{"compound": "GaN3ScY", "space_group": "Imm2, No. 44", "method": "SevenNet-0 (machine-learned potential)", "formation energy from the elements [eV per atom]": -1.2}
{"compound": "NiPtSi4Ti2", "space_group": "Pm, No. 6", "system": "+1% biaxial strain parallel to (001)", "method": "LDA", "volume per atom [Å3/atom]": 14}
{"compound": "Cl8Ge3", "space_group": "P2_1/c, No. 14", "system": "uniaxially strained by +1.6% along [010], zero transverse strain", "method": "rev-vdW-DF2", "remark": "doubtful", "effective mass of electrons [m_0]": 1.47}
{"compound": "WC-type CV", "method": "PBE", "DOS(E_F) [states/eV per atom]": 1.196, "mean Fermi velocity ⟨v_F⟩ [10⁵ m/s]": 2.453, "energy relative to the rock-salt phase [meV atom⁻¹]": 361.5}
{"compound": "Fe3SeTe2", "space_group": "P4mm, No. 99", "system": "ε_[100] = +3%, uniaxial", "method": "LDA", "electronic density of states near the Fermi level (within about 0.4 eV) [states/eV per atom]": 0.859, "spin polarization P close to the Fermi level [%]": -4.40, "largest single-site spin moment (m_max) [μ_B]": 2.094}
{"compound": "Fe2GaMn", "space_group": "I4/mmm, No. 139", "system": "+2.25% biaxial strain parallel to (001)", "method": "PBEsol", "relative change in the (001) interplanar spacing [%]": -2.091}
{"compound": "NbSSe", "space_group": "P-6m2, No. 187", "method": "PBE+D3(BJ)", "D_calc [g/cm^3]": 5.669, "average nearest-neighbor distance [Å]": 2.531, "a [Å]": 3.361, "length of lattice vector c [Å]": 12.21, "mean bond length between the Nb site and its 6 nearest neighbours [Å]": 2.531}
{"compound": "Al4NbNi2Ta", "space_group": "Cm, No. 8", "system": "+2.25% biaxial strain parallel to (001)", "method": "PBEsol", "volume per atom [Å3/atom]": 15}
{"compound": "Ge2InScTe5", "space_group": "P3m1, No. 156", "system": "+0.5% biaxial strain parallel to (0001)", "method": "rVV10", "DOS(E_F) [states/eV per atom]": 0.127, "strain-induced change in total energy [meV atom⁻¹]": 0.310, "average in-plane normal stress (+ tensile, − compressive) [GPa]": 0.363}
{"compound": "FeF2", "space_group": "P42/mnm", "system": "+2% uniaxial strain along [110]", "experiment": "FeF2 (amorphous): saturation moment per atom 1.3 μB (film, approximate; saturated at high field, below 21 K, magnetization)", "method": "PBEsol", "remark": "not the ground state", "magnetization M [μB/atom]": 1.3}
{"compound": "Ga3Al3P4As2", "space_group": "Pmm2", "system": "+2% uniaxial strain along [010]", "method": "GFN1-xTB (tight binding)", "volume per atom [Å3/atom]": 22}
{"compound": "Al2AsP", "space_group": "Pm, No. 6", "method": "PBE", "wavenumber of the lowest-lying optical phonon at the Brillouin zone centre (negative if imaginary) [cm⁻¹]": 72.43, "one-third of the trace of the high-frequency dielectric tensor": 8.796, "orientationally averaged refractive index in the long-wavelength limit": 2.966}
{"compound": "Th2Zn17-type Co17Th2", "system": "ε_[11-20] = +3%, uniaxial", "experiment": "unstrained Co17Th2 (Th2Zn17 type, R-3m): saturation moment per atom 1.27 μB (0 K)", "method": "LDA", "magnetization M [μB/atom]": 1.2}
{"compound": "Co8SiN", "space_group": "P-42m", "method": "PET-OMat-S (machine-learned potential)", "volume per atom [Å3/atom]": 12}
{"compound": "Rb2N2O3Se2S", "space_group": "Pm", "system": "-0.8% biaxial strain in the (001) plane", "method": "PBE", "remark": "doubtful", "effective mass of electrons [m_0]": 1.21}
{"compound": "N2SiZr", "space_group": "P4/mmm, No. 123", "method": "PBEsol", "remark": "without LO-TO splitting", "maximum zone-center phonon frequency (no LO-TO splitting) [cm⁻¹]": 539}
{"compound": "BrNZr", "system": "two-dimensional crystal", "method": "PBE", "CBM depth below vacuum [eV]": 4.7}
{"compound": "InO6ScY2", "space_group": "R3, No. 146", "system": "-2% biaxial strain parallel to (10-10)", "method": "PET-OMat-S (machine-learned potential)", "strain-induced change in total energy [meV atom⁻¹]": 7.032, "average in-plane normal stress (+ tensile, − compressive) [GPa]": -4.180}
{"compound": "α-quartz SiO2", "space_group": "P3121", "system": "-2% biaxial strain in the (0001) plane", "experiment": "unstrained SiO2 (quartz, P3121): band gap 9.0 eV (approximate)", "method": "HSE06", "calculated band gap [eV]": 7.8}
{"compound": "GaIn2Te4Tl", "space_group": "I222, No. 23", "system": "-1.2% biaxial strain parallel to (100)", "method": "PET-OMat-S (machine-learned potential)", "volume per atom [Å3/atom]": 33}
{"compound": "Nb2ReTa", "space_group": "P2/m, No. 10", "method": "r²SCAN", "remark": "doubtful: it includes the strain energy of another functional's geometry", "formation energy from the elements [eV per atom]": -0.2}
{"compound": "C3Si3Sn2", "space_group": "P3m1, No. 156", "method": "PET-OMAD-S (machine-learned potential)", "volume per atom [Å3/atom]": 17}
{"compound": "MgS6Zn5", "space_group": "P3m1, No. 156", "method": "HSE06@PBE", "calculated smallest valence-to-conduction band gap at the same k-point [eV]": 3.517}
{"compound": "PtCu", "space_group": "P4/mmm", "system": "at 12 GPa", "experiment": "PtCu (hongshiite, R-3m) at ambient pressure: density 15.63 g/cm³", "method": "PBEsol", "a [Å]": 2.699, "length of lattice vector c [Å]": 3.475, "D_calc [g/cm^3]": 16.96, "average nearest-neighbor distance [Å]": 2.581, "minimum first-shell coordination distance d_min of Pt [Å]": 2.581, "maximum distance from Pt to its first-shell neighbors [Å]": 2.699}